AlGaSnI₆ (R3) was studied in rVV10, where its bulk modulus equals 13 GPa.
Within SevenNet-l3i5 (machine-learned potential), HfMo₃Ga₂C₂ (P3m1) is found to have a bulk modulus of 164 GPa.
Within HSE06, Ru4Al3Sn (Pmmm) is found to have a bulk modulus of 221 GPa.
SrGaInS₄ (P4/nbm) was studied in MACE-MPA-0 (machine-learned potential), where its bulk modulus equals 33 GPa.
Li₂Ni₃Si (R-3m) was studied in HSE06, where its bulk modulus equals 115 GPa.
Within PBEsol, ordered Ba₀.₈Ca₀.₂S (I4/mmm) is found to have a bulk modulus of 48 GPa.
Within PET-OMAD-S (machine-learned potential), CsKLi₂ZrSe₄ (P2) is found to have a bulk modulus of 15 GPa.
Within rev-vdW-DF2, LiSi2P3 (Imm2) is found to have a bulk modulus of 66 GPa.
KGaS₂ (I4/mcm) was studied in PET-MAD-S 1.6 (machine-learned potential), where its bulk modulus equals 32 GPa.
Within PBEsol, V₂InN (P6₃/mmc) is found to have a bulk modulus of 172 GPa.
BePbN₂ (I-42d) was studied in LDA, where its bulk modulus equals 153 GPa.
Within r²SCAN, BaBO₃ (P1) is found to have a bulk modulus of 40 GPa.
Within PET-MAD-S 1.6 (machine-learned potential), Pb8S3Se4Te (R3m) is found to have a bulk modulus of 49 GPa.
Within PBEsol, YNiHgSi₂ (I-4m2) is found to have a bulk modulus of 121 GPa.
CaSn₂Se₃ (P-3m1) was studied in MACE-MPA-0 (machine-learned potential), where its bulk modulus equals 47 GPa.
Within PBEsol, K₂PBr₅ (I4mm) is found to have a bulk modulus of 13 GPa.
Within PET-OMat-S (machine-learned potential), ordered Sc₀.₂₅In₀.₂₅Al₀.₅N (C2/m) is found to have a bulk modulus of 199 GPa.
Within EAM (force field), CuAl4 (R-3m) is found to have a bulk modulus of 86 GPa.
Rh₂B (Pnnm) was studied in PET-OMat-S (machine-learned potential), where its bulk modulus equals 224 GPa.
Mn₂AuGe (P4/mmm) was studied in PET-OMat-S (machine-learned potential), where its bulk modulus equals 74 GPa.
W₂CoIr₃ (R-3m) was studied in SevenNet-0 (machine-learned potential) (remark: not the ground state), where its bulk modulus equals 330 GPa.
Pr₂Fe₃CuB₄ (C222) was studied in PET-OMat-S (machine-learned potential), where its bulk modulus equals 120 GPa.
Nb₄Ru₂Mo₃ (P-3m1) was studied in PBEsol, where its bulk modulus equals 249 GPa.
Within PBEsol, CaLaZnNbO6 (P1) is found to have a bulk modulus of 152 GPa.